Computed values

compound; case; theory; remark; result
α-cristobalite SiO2(101) with 4.9 single silanols per nm²; "band of the O-H stretch of weakly hydrogen-bonded OH bonded to Si (the higher in wavenumber of 2 such; one mode per cell) at the reacting site after the step O-H* + BCl3 → O-BCl2* + HCl, 1.6 nm² cell"; r2SCAN+rVV10; the product may have lower forms; "average length of the stretching bonds 0.965 Å; longitudinal Cartesian force constant between the bonded atoms 48.7 eV/Å²; hydrogen-bonded H···O separation 2.44 Å"
(110)-oriented silicon with hydrogen surface termination outside the reaction site; band of the Si-H stretch of SiH bonded to three Si (4 modes per cell) at the reacting site after the step SiCl4(g) → SiCl3* + Cl* (at two bonded surface atoms (bare Si and bare Si)), cell area 1.3 nm²; rev-vdW-DF2; the product may have lower forms; average length of the stretching bonds 1.500 Å
β-phase Si3N4 (0001) surface with areal densities of 6.0 NH2/nm² and 6.0 NH/nm²; band of the Si-C stretch of CH2 bonded to C and Si (2 modes per cell) at the reacting site after the step N-H* + Si(nPr)Cl3 → N-Si(nPr)Cl2* + HCl, cell area 1.5 nm²; rev-vdW-DF2; the product may have lower forms; average length of the stretching bonds 1.865 Å